First-principles data

monoclinic C10H8N3O6V [C2, monoclinic]
functional: HSE06+D3(BJ)
remark: doubtful: it includes the strain energy of another functional's geometry
E_form: -0.6 eV/atom

ScCoC [P42/mmc], spins ferromagnetic
functional: r²SCAN-L
remark: doubtful: it includes the strain energy of another functional's geometry
E_form: -0.4 eV/atom

BaSe2O [P-421m]
functional: r²SCAN+D4
remark: doubtful: it includes the strain energy of another functional's geometry
E_form: -1.2 eV/atom

hemusite (Cu6SnMoS8)
functional: DFT-r2SCAN
E_form: -0.5 eV/atom

cubic Ni7Si [Fm-3m, cubic]
functional: DFT-r2SCAN
remark: doubtful
E_form: -0.2 eV/atom

monoclinic Si2Ge3C [Cm, monoclinic]
functional: DFT-PBEsol
E_form: 0.2 eV/atom

monoclinic FeCoPtNi [P2/m, monoclinic]
functional: PET-OMat-S (machine-learned potential)
E_form: -0.1 eV/atom

orthorhombic Cr2Se2ClI [Pmm2, orthorhombic]
functional: r²SCAN+rVV10
E_form: -1.0 eV/atom

rhombohedral In3Ga4NAs6 [R3m, rhombohedral]
functional: DFT-PBEsol
E_form: -0.1 eV/atom

trigonal Ge3Sn4 [P-3m1, trigonal]
functional: DFT-r2SCAN
E_form: 0.3 eV/atom

tetragonal PbInN [P4/nmm, tetragonal]
functional: r²SCAN+rVV10
E_form: 0.4 eV/atom

trigonal CdZn5S5Se [P3m1, trigonal]
functional: DFT (LDA)
remark: doubtful: it includes the strain energy of another functional's geometry
E_form: -0.8 eV/atom

PdTa2O6 [P42/mnm]
functional: WC
remark: doubtful: it includes the strain energy of another functional's geometry
E_form: -2.3 eV/atom

monoclinic LiC2O2 [C2/m, monoclinic]
functional: DFT-PBEsol
E_form: -1.1 eV/atom

In6P3AsSb2 [P3m1]
functional: DFT (LDA)
E_form: -0.1 eV/atom

TeAsI [C2/m]
functional: PET-OMat-S+D3(BJ) (machine-learned potential)
E_form: -0.3 eV/atom